At the r2SCAN+U+rVV10 shifted to the HSE06 gap level, FeGa2Cl8 in C2/c, #15 shows a zero-frequency electronic refractive index of 1.78, an electronic part of the relative permittivity (εel) of 3.18, an optical constant n at 589 nm of 1.81, a static electronic birefringence of 0.038, a birefringence value (Δn) at λ = 589 nm of 0.043 and a Vd of 36.
At the r2SCAN shifted to the HSE06 gap + SOC level, Na2PbP2O7 in P-1 shows a zero-frequency electronic refractive index of 1.67, an electronic part of the relative permittivity (εel) of 2.79, an optical constant n at 589 nm of 1.70, a static electronic birefringence of 0.021, a birefringence value (Δn) at λ = 589 nm of 0.025 and a Vd of 34.
According to r2SCAN+rVV10 shifted to the HSE06 gap, C4H8AgFN8 in P-1, #2 has a zero-frequency electronic refractive index of 1.76, an electronic part of the relative permittivity (εel) of 3.08, an optical constant n at 589 nm of 1.79, a static electronic birefringence of 0.443, a birefringence value (Δn) at λ = 589 nm of 0.482 and a Vd of 31.
At the r2SCAN shifted to the HSE06 gap level, LiScTeS4 in Imma, #74 shows a zero-frequency electronic refractive index of 3.04, an electronic part of the relative permittivity (εel) of 9.23, an optical constant n at 589 nm of 4.04, a static electronic birefringence of 0.169, a birefringence value (Δn) at λ = 589 nm of 0.508 and a threshold energy for direct absorption of 1 per micrometer of 2.07 eV.
At the r2SCAN shifted to the HSE06 gap level, Cs2AlF5 in Pmn21, #31 shows a zero-frequency electronic refractive index of 1.46, an electronic part of the relative permittivity (εel) of 2.12, an optical constant n at 589 nm of 1.46, a static electronic birefringence of 0.001, a birefringence value (Δn) at λ = 589 nm of 0.001 and a Vd of 96.
According to r2SCAN shifted to the HSE06 gap, ThVO4F in C2/m, #12 has a zero-frequency electronic refractive index of 1.89, an electronic part of the relative permittivity (εel) of 3.58, an optical constant n at 589 nm of 1.94, a static electronic birefringence of 0.106, a birefringence value (Δn) at λ = 589 nm of 0.116 and a Vd of 28.
At the r2SCAN+U shifted to the HSE06 gap level, CuFeTeO6 in P42nm shows a zero-frequency electronic refractive index of 2.66, an electronic part of the relative permittivity (εel) of 7.09, an optical constant n at 589 nm of 3.03, a static electronic birefringence of 0.069, a birefringence value (Δn) at λ = 589 nm of 0.536 and a threshold energy for direct absorption of 1 per micrometer of 1.78 eV.
According to r2SCAN shifted to the HSE06 gap, α-P3N5 in C2/c, #15 has a zero-frequency electronic refractive index of 1.90, an electronic part of the relative permittivity (εel) of 3.61, an optical constant n at 589 nm of 1.93, a static electronic birefringence of 0.093, a birefringence value (Δn) at λ = 589 nm of 0.097 and a Vd of 43.
According to r2SCAN+U shifted to the HSE06 gap, Ca3Cd3CoO8 in R-3m, #166 has a zero-frequency electronic refractive index of 2.08, an electronic part of the relative permittivity (εel) of 4.35, an optical constant n at 589 nm of 2.19, a static electronic birefringence of 0.071, a birefringence value (Δn) at λ = 589 nm of 0.091 and a Vd of 12.
According to r2SCAN shifted to the HSE06 gap, EuFeOSe in Cmc21, #36 has a zero-frequency electronic refractive index of 2.70, an electronic part of the relative permittivity (εel) of 7.30, an optical constant n at 589 nm of 3.63, a static electronic birefringence of 0.286, a birefringence value (Δn) at λ = 589 nm of 0.517 and a threshold energy for direct absorption of 1 per micrometer of 1.78 eV.
According to r2SCAN+rVV10 shifted to the HSE06 gap, CsTlBr3 in R-3, #148 has a zero-frequency electronic refractive index of 2.28, an electronic part of the relative permittivity (εel) of 5.20, an optical constant n at 589 nm of 1.29, a static electronic birefringence of 0.105, a birefringence value (Δn) at λ = 589 nm of 0.260 and a threshold energy for direct absorption of 1 per micrometer of 1.65 eV.
According to r2SCAN shifted to the HSE06 gap, Li3In(PO4)2 in C2/m, #12 has a zero-frequency electronic refractive index of 1.67, an electronic part of the relative permittivity (εel) of 2.78, an optical constant n at 589 nm of 1.68, a static electronic birefringence of 0.025, a birefringence value (Δn) at λ = 589 nm of 0.027 and a Vd of 71.